MgTa4N3 (space group P-1); r2SCAN with HSE06's edges; Schottky barrier for electrons against GaN(10−10) by r2SCAN with HSE06's edges 1.94 eV; Schottky barrier for holes against GaN(10−10) by r2SCAN with HSE06's edges 1.26 eV